Simulation summary

aluminum arsenide AlAs (F-43m, no. 216), knocked-on aluminum atom, [-1 0.15 0.55] recoil in a 144-atom cell at 0 K, 4-fold As coordination, launched 46° from the vector to a bonded neighbour, initial line of flight passing 1.1 Å from the As atom 4.6 Å ahead by r²SCAN molecular dynamics (remark: not checked against measurements; from the kinematics of one head-on collision with a free atom) → E_min of H ions to transfer E_d (any surviving defect) 205 eV, E_min of He ions to transfer E_d (any surviving defect) 63.1 eV, E_min of B ions to transfer E_d (any surviving defect) 34.8 eV, E_min of F ions to transfer E_d (any surviving defect) 29.3 eV, E_min of Ar ions to transfer E_d (any surviving defect) 29.5 eV, E_min of As ions to transfer E_d (any surviving defect) 36.5 eV